With RPBE on r²SCAN+rVV10 geometries, we obtain for the W/o-Hf₀.₅Zr₀.₅O₂/W stack in short circuit ((001)-oriented Pca2_1 film, (110)-oriented metal) (8 cation planes thick, ordered alloy, epitaxially strained bcc W, ideally abrupt interfaces, single polar domain, polarization with cubic fluorite as zero, directed toward the top, extra H atom between bottom-counted cation planes 3 and 4, one per 79 Å², neutral) (remark: not checked against measurements) an uncorrected E_form of the added H (reference H₂, 0 K) of 1.38 eV.

With r²SCAN+rVV10, we obtain for a short-circuited TiN(111)/Hf₀.₅Zr₀.₅O₂(001)/TiN(111) capacitor with a polar Pca2_1 film and Ti-terminated electrodes (8 cation planes thick, ordered alloy, rock-salt TiN strained to fit the film, abrupt single-domain model, polarization counted from cubic fluorite, polarized from bottom to top, with one added H atom between cation planes 1 and 2 from the bottom, one per 79 Å², neutral cell) (remark: not checked against measurements; the defect may be spread over several sites; the film became distorted at an interface) an uncorrected E_form of the added H (reference H₂, 0 K) of 0.16 eV, an electrons transferred from defect to bottom-electrode atoms (Bader) of -0.27, an electrons transferred from defect to top-electrode atoms (Bader) of -0.02 and a Bader charge of the added H of -0.55 e.